Computed values

Q: What does HSE06 give for SrBa4O5 [#87]?
A: The mean atomic volume is 20 Å3/atom.

Q: What does r2SCAN+rVV10 give for NiSeS [I4/m]?
A: The mean atomic volume is 19 Å3/atom.

Q: What does r2SCAN+rVV10 give for CoSbSe [P213]?
A: The bulk modulus is 115 GPa.

Experiment gives BeB2 (hexagonal, P6/mmm) a density of 2.42 g/cm³ (theoretical density).
Q: What does r2SCAN give for AlB2-type BeB2?
A: The crystal density is 2.38 g/cc, the energy relative to competing phases is 252 meV per atom, the cohesive energy Ec is 5.25 eV per atom and the density of states at the Fermi energy is 0.15 per eV per atom.

Q: What does r2SCAN+rVV10 give for tetradymite-type Sb2Te2Se?
A: The lattice thermal conductivity κa at 300 K from r2SCAN BTE calculations is 2.54 W/mK, the κL along b at 300 K (r2SCAN, phonon BTE) is 2.54 W/mK, the lattice thermal conductivity along the c axis at 300 K (BTE, r2SCAN) is 0.68 W/mK, the phonon MFP at 50% of cumulative κL at 300 K from the Boltzmann transport equation with r2SCAN is 21.2 nm, the direction-averaged phonon thermal conductivity of the isotopically pure crystal at 300 K from the Boltzmann transport equation with r2SCAN is 1.93 W/mK and the Γ_4ph/Γ_total of heat-carrying phonons at 300 K (r2SCAN, BTE) is 9.5 %.

Q: What does r2SCAN's bands fitted to HSE06's (with spin-orbit coupling) give for SnInCo3S2 [#166]?
A: The bandgap of the input band structure (HSE06 with SOC) is 0.62 eV.

Q: What does r2SCAN give for the RuTa3(101) surface [#123]?
A: The surface energy γ is 3.0 J/m2.

Task: estimate the r2SCAN result for Ag3GeF7 [#8].
Answer: E_form -1.9 eV per atom